First-principles data

- the gas-phase dissociation (COF)2 → OCFCO + F, parent molecule: oxalyl fluoride: ωB97M-V//ωB97X-D3(BJ) (remark: not checked against measurements) bond cleavage energy at 0 K 4.97 eV
- the gas-phase dissociation CHClBr → CClBr + H: PBE0-D3(BJ)//ωB97X-D3(BJ) (remark: not checked against measurements) bond cleavage energy at 0 K 3.81 eV
- gas-phase dissociation InCl2(OEt) → InCl2 + OEt: PBE0-D3(BJ)//ωB97X-D3(BJ) (remark: not checked against measurements; a structure keeps a stray imaginary mode) bond cleavage energy at 0 K 2.67 eV
- gas-phase dissociation PCl2(OiPr) → PCl2 + OiPr: ωB97M-V//ωB97X-D3(BJ) (remark: not checked against measurements) bond cleavage energy at 0 K 3.86 eV
- CFCl₂ + Br channel of gas-phase CFCl₂Br dissociation: r2SCAN-D4//ωB97X-D3(BJ) (remark: not checked against measurements) bond cleavage energy at 0 K 2.39 eV
- gas-phase dissociation SiF4(thf) → SiF4 + THF, thf: tetrahydrofuran: PBE0-D3(BJ)//ωB97X-D3(BJ) (remark: not checked against measurements) bond cleavage energy at 0 K 0.21 eV
- the gas-phase dissociation GaEtCl2 → GaCl2 + C2H5: CCSD(T)//ωB97X-D3(BJ) (remark: not checked against measurements) bond cleavage energy at 0 K 3.11 eV
- the gas-phase dissociation GeMeEt → GeEt + CH3: PBE0-D3(BJ)//ωB97X-D3(BJ) (remark: not checked against measurements) bond cleavage energy at 0 K 2.67 eV
- gas-phase dissociation RhCp(CO)(PMe3) → RhCp(PMe3) + CO: r2SCAN-D4//ωB97X-D3(BJ) (remark: not checked against measurements; a ground state's spin is unsure) bond cleavage energy at 0 K 2.82 eV
- bond scission in a free Ru(C₂H₄)(CO)₂ molecule to form Ru(CO)₂ and C₂H₄: B2GP-PLYP-D3(BJ)//ωB97X-D3(BJ) (remark: not checked against measurements) bond cleavage energy at 0 K 1.65 eV
- gas-phase dissociation CF2=CFCH=CH2 → CH2CHCCF2 + F, parent molecule: 1,1,2-trifluoro-1,3-butadiene: CCSD(T)//ωB97X-D3(BJ) (remark: not checked against measurements) bond cleavage energy at 0 K 4.86 eV
- the gas-phase dissociation TiCl3(OH) → TiCl3 + OH: PBE0-D3(BJ)//ωB97X-D3(BJ) (remark: not checked against measurements) bond cleavage energy at 0 K 4.25 eV
- gas-phase dissociation PdCp(NH2) → Pd(NH2) + Cp: r2SCAN-D4//ωB97X-D3(BJ) (remark: not checked against measurements) bond cleavage energy at 0 K 2.43 eV
- bond scission in a free SiF(OH)₃ molecule to form SiF(OH)₂ and OH: r2SCAN-D4//ωB97X-D3(BJ) (remark: not checked against measurements) bond cleavage energy at 0 K 5.63 eV
- Mo(CO) + Br channel of gas-phase MoBr(CO) dissociation: ωB97M-V//ωB97X-D3(BJ) (remark: not checked against measurements) bond cleavage energy at 0 K 4.23 eV
- the gas-phase dissociation RuCp(allyl)(CO) → RuCp(CO) + allyl: B2GP-PLYP-D3(BJ)//ωB97X-D3(BJ) (remark: not checked against measurements) bond cleavage energy at 0 K 3.96 eV